rSCAN predicts that a 2D sheet of ScOCl has an electron affinity χ of 3.97 eV.
HISS+SOC predicts that a BaAsF(001) slab [Cmcm, No. 63] (d_slab = 6.5 Å) (remark: doubtful: this k-mesh is coarse for a metal) has an electron affinity χ of 2.96 eV.